Computed values

| Formula | Symmetry | Case | Functional | Remark | Result |
|---|---|---|---|---|---|
| Sr2LaCu9 | C2/m | - | r²SCAN+SOC | - | density of states within about 0.4 eV of the Fermi level 0.504 states/eV per atom |
| IrNi5Zn6 | Cmmm | (010) surface, 12.2 Å film | LDA | - | density of states within about 0.2 eV of the Fermi level 0.437 states/eV per atom |
| PdSO4 | C2/c | point defect Te_S, sublattice concentration 1/8 | PBEsol | - | lattice constant a 7.378 Å; lattice constant b 6.470 Å; lattice constant c 7.593 Å; mean distance from the doped site to its 4 nearest neighbours 1.863 Å; change in volume per atom 2.503 % |
| Ag2ZnIn | I4/mmm | (100) surface, 8.3 Å film | PET-OMat-S (machine-learned potential) | - | surface energy 0.6 J/m² |
| ordered Sn0.5Ge0.5Te | Fdd2 | (100) surface plane, 6.5 Å thick | LDA | doubtful: it includes the strain energy of another functional's geometry | surface energy 0.5 J/m² |
| ordered SrCuSc0.75Al0.25N | I4mm | - | PBEsol | - | volume 19 Å³ per atom |
| Fe4Pd4Ni5 | - | (100)-cut slab, thickness: approx. 9 Å, indexing: ordered cell, substitution: Pt for outermost Fe | HISS | doubtful: the cells may be in different spin or electronic states, so their differences needn't come from the stated change | work function 4.8 eV |
| FrAgF5 | C2/m | (100) surface plane, 4.4 Å thick | r2SCAN | - | density of states within about 0.2 eV of the Fermi level 0.070 states/eV per atom |
| ZrMnGe2 | P4/nmm | - | HISS | - | calculated band gap 0.0 eV |
| AgZnAlSe3 | P1 | - | PET-OMAD-S (machine-learned potential) | - | shear modulus (Hill average) 21.15 GPa; Young's modulus (Hill average) 56.74 GPa; Poisson's ratio (Hill average) 0.342; longitudinal speed of sound in a polycrystal 4.136 km/s; transverse speed of sound in a polycrystal 2.029 km/s; elastic Debye temperature 236.7 K |
| ZrSnPtSeS5 | Cm | - | MACE-MPA-0 (machine-learned potential) | doubtful: it includes the strain energy of another functional's geometry | energy of mixing from ZrSnPtS6 and ZrSnPtSe6 in the Cm structure -0.464 meV/atom |
| ordered MnCoSi0.5Ge0.5 | Pmn21 | - | r2SCAN | - | spin polarisation near the Fermi level 6.20 %; largest spin moment on one atom 3.514 μB; energy of mixing from MnCoSi and MnCoGe in the Pnma structure 2.633 meV/atom |
| Sc2RhZn | P4/mmm | (110) surface plane, 9.1 Å thick | rMS-RPBEl | - | density of states within about 0.2 eV of the Fermi level 0.752 states/eV per atom |
| MgAg2TeSe4 | Imma | (110) surface plane, 5.6 Å thick | HSE06 | - | calculated smallest direct gap 1.572 eV |
| VWRhPt | Pmmm | Re substituting for W, 1 in 8 | r2SCAN | - | density of states within about 0.4 eV of the Fermi level 0.591 states/eV per atom |
| Co4Al3SiGe4 | I-42m | - | vdW-DF3-opt2 | - | volume 14 Å³ per atom |
| RhCo3PtAg | Cm | In substituting for Ag, 1 in 6 | r2SCAN | - | lattice constant a 8.783 Å; lattice constant b 2.721 Å; lattice constant c 7.478 Å; mean distance from the doped site to its 12 nearest neighbours 2.745 Å; change in volume per atom 0.653 % |
| fluorite-type PtIn2 | - | - | optB88-vdW | - | density of states within about 0.4 eV of the Fermi level 0.391 states/eV per atom |
| V8Ni | I4/mmm | - | LDA | - | density of states within about 0.2 eV of the Fermi level 1.012 states/eV per atom |
| HfZrS | Imm2 | - | PBEsol | - | volume 19 Å³ per atom |
| HgB24P10As10Sb5 | C2 | - | HSE06 | doubtful | largest spin moment on one atom 0.000 μB |
| Sr2Pd4Zn5 | Fmmm | - | r2SCAN | - | lattice constant a 5.514 Å; lattice constant b 9.793 Å; lattice constant c 15.89 Å |
| La4NiGa3 | Pmm2 | neutral point defect V_La (17-fold site), vs. pure elements, 32 atoms/cell | PBEsol | - | formation energy 2.7 eV |
| chalcopyrite ZnSiAs2 | I-42d | Te substituting for As, 1 in 16 | PBEsol | - | substitution energy 1.2 eV |
| ordered CaAg2Sn1.5Ge0.5 | Amm2 | - | r2SCAN | - | mean distance from Sn to its 5 nearest neighbours 2.765 Å |
| TiTa2NbC4 | P4mm | - | r2SCAN | - | volume 11 Å³ per atom |
| Rb2NaInI4 | P2/m | point defect Zn_In, sublattice concentration 1/4 | PBEsol | - | substitution energy 1.4 eV |
| ordered In0.125Ga0.375Al0.5As | C2 | neutral point defect Ga_Al (site 3 of 3), 32-atom simulation cell | r2SCAN | - | mean outward shift of the defect site's first shell of neighbours 0.004 Å; largest shift of a host atom 0.004 Å |
| V2GaC MAX phase | - | point defect Ta_V, x_Ta = 6.25% | TM | - | density of states within about 0.4 eV of the Fermi level 0.558 states/eV per atom |
| MgZrSb | P4/nmm | (100) surface, 10.8 Å film | HSE06 | doubtful: it includes the strain energy of another functional's geometry | surface energy 1.2 J/m² |
| ordered Mg0.25Zn0.75Se0.75Te0.25 | Amm2 | neutral point defect V_Mg, 32-atom simulation cell | BEEF-vdW | - | calculated widest gap near the Fermi level 1.491 eV; calculated gap between filled and empty levels 0.000 eV |
| YAg2Al2 | Cmme | In substituting for Al (5-fold site), 1 in 12 | PBEsol | - | density of states within about 0.4 eV of the Fermi level 0.509 states/eV per atom |